Calculated properties

formula  space group  case  theory  remark  result
PtIr3  P4/mmm  nickel atom occupying a platinum lattice site (Ni_Pt), 1 in 8  PBEsol+DMFT  -  highest long-lived on-site d-electron moment in the paramagnetic (PM) phase 0.298 Bohr magnetons; maximum equal-time d-shell moment 1.060 Bohr magnetons
CdZn5O6  C222  neutral O vacancy (next to 1 Cd and 3 Zn), 24-atom cell  DFT (r2SCAN)  -  average outward displacement of the defect's nearest neighbors -0.142 Å; maximum host-atom displacement 0.495 Å
Fe2CsS3  C2/m  neutral iron-site vacancy (V_Fe), 24-atom cell, from the pure elements  PET-OMat-S+D3(BJ) (machine-learned potential)  -  E_f 1.7 eV
TaLaBa2O6  R-3  copper atom occupying a tantalum lattice site (Cu_Ta), 1 in 4  PBEsol+DMFT  -  highest long-lived on-site d-electron moment in the paramagnetic (PM) phase 0.000 Bohr magnetons; maximum equal-time d-shell moment 0.945 Bohr magnetons
Zn7CdS6Te2  P3m1  iodine atom occupying a tellurium lattice site (I_Te) (site 1 of 2), 25% I  DFT (r2SCAN)  -  total spin magnetic moment of the cell 0.959 Bohr magnetons; maximum local spin moment 0.238 Bohr magnetons
CaMgAgGa  F-43m  (110) surface, 4.9 Å film  DFT (LDA)  -  workfunction 3.2 eV
titanium(IV) selenide  Fd-3m  (001) face, 10.0 Å film  PET-MAD-S 1.6+D3(BJ) (machine-learned potential)  -  γ_surf 0.6 J m⁻²
WVNb2  Fm-3m  (110) face, 4.5 Å film  hybrid DFT (HSE06)  -  near-Fermi-level density of states (DOS, window half-width ≈ 0.2 eV) 1.265 states/eV per atom
BaGa2Ge2  Cmcm  neutral Ge interstitial, 30-atom cell  HSE12s  -  near-Fermi-level density of states (DOS, window half-width ≈ 0.4 eV) 0.175 states/eV per atom
ScYB4  P6/mmm  zirconium atom occupying an yttrium lattice site (Zr_Y), 1 in 9  hybrid DFT (HSE06)  -  ΔE_sub -1.2 eV
Al3Ni2V  P4/mmm  neutral aluminum-site vacancy (v_Al) (14-fold site), 24-atom cell  DFT (r2SCAN)  -  near-Fermi-level density of states (DOS, window half-width ≈ 0.4 eV) 0.546 states/eV per atom
AlZn2La3  P4/mmm  (110) face, 7.8 Å film  r2SCAN+SOC  doubtful  near-Fermi-level density of states (DOS, window half-width ≈ 0.2 eV) 0.776 states/eV per atom
NiTi2ZrSi4  Pm  neutral nickel-site vacancy (V_Ni), 32-atom cell, from the pure elements  vdW-DF2  doubtful: it includes the strain energy of another functional's geometry  E_f 0.5 eV
Al6NiCo3W6  P-6  -  DFT (r2SCAN)  -  near-Fermi-level density of states (DOS, window half-width ≈ 0.4 eV) 0.702 states/eV per atom; mixing energy relative to W3Co2Al3 and W3Ni2Al3 in the P-62m structure -0.406 meV/atom
NbVMo2  Fm-3m  neutral Mo-on-Nb antisite, 32-atom cell  DFT (r2SCAN)  -  average outward displacement of the defect's nearest neighbors -0.025 Å; maximum host-atom displacement 0.025 Å
In3Cu2RhMg3  P-62m  (10-10) face, 19.7 Å film  DFT-PBEsol  -  near-Fermi-level density of states (DOS, window half-width ≈ 0.2 eV) 0.377 states/eV per atom